Compound; Space group; System; Functional; Remark; Result
carbon; Fd-3m; beryllium–hydrogen complex (Be_C–H_i), charge 0, spin 1/2, about Cs symmetry, nucleus: C with 1 H at 1.10 Å, 3 C at 1.52 to 1.54 Å and 1 Be at 1.87 Å, 2.75 Å from the atom with the most spin; DD-PBE0 on HSE06 geometries; probably depends on the cell's size; "¹³C isotropic hyperfine parameter a_iso 4.79 MHz; anisotropic ¹³C HFC A_aniso (A∥ = A_iso + 2A_aniso) 5.79 MHz; N↑ − N↓ in the atom's Voronoi cell 0.034 electrons"
4H-carborundum; P63mc; complex of sulfur incorporated on the carbon sublattice and vanadium incorporated on the silicon sublattice, 4H polytype, charge +1, spin 1, on the quasi-cubic site of C and the quasi-cubic site of Si, about C3v symmetry, nucleus: C with 3 Si at 1.84 to 1.85 Å and 1 V at 1.98 Å, 1.98 Å from the atom with the most spin, mean of 3 alike; hybrid DFT (HSE06); -; "¹³C isotropic hyperfine parameter a_iso -10.7 MHz; anisotropic ¹³C HFC A_aniso (A∥ = A_iso + 2A_aniso) 1.55 MHz; N↑ − N↓ in the atom's Voronoi cell 0.001 electrons; s contribution to the site's PAW-sphere spin magnetisation -0.003 electrons; p-orbital spin population in the atom's PAW sphere -0.015 electrons"